Calculations on Al1 In2 Sb3 [Imm2] with DFT-PBEsol yield a calculated density of 5.262 g/cm³, an average nearest-neighbor distance ⟨d$_{NN}$⟩ of 2.720 angstrom, a lattice constant a of 4.529 angstrom, a cell parameter along the b axis of 13.56 angstrom, a c-axis lattice parameter of 6.390 angstrom and an avg. NN distance at the In site (4 neighbors) of 2.816 angstrom.
Calculations on Mo1 Ta1 W2 [P2/m] with DFT-PBEsol yield a calculated density of 16.73 g/cm³, an average nearest-neighbor distance ⟨d$_{NN}$⟩ of 2.737 angstrom, a lattice constant a of 2.758 angstrom, a cell parameter along the b axis of 4.491 angstrom, a c-axis lattice parameter of 5.249 angstrom and a lattice parameter β (conventional cell) of 100.3 °.